Computed values

WCu [P4/mmm, no. 123] by LDA => resistivity times mean free path, ρλ (in the basal plane) 4.935 10⁻¹⁶ Ω m², resistivity times mean free path, ρλ (along c) 9.884 10⁻¹⁶ Ω m²
Y₄BNS₂ [No. 10] by r2SCAN => volume 19.1 Å³/atom
Ca$_6$ZrSe$_8$ [Fm-3m, no. 225], biaxial ε$_∥$ = -0.75%, (001) plane by PBEsol => energy relative to the unstrained cell 1.072 meV/atom, mean in-plane stress, positive in tension -0.887 GPa
BaMg$_2$As$_2$ [I4/mmm, no. 139], constrained to the BaMg$_2$P$_2$ lattice by vdW-DF2 => calculated smallest direct gap 1.035 eV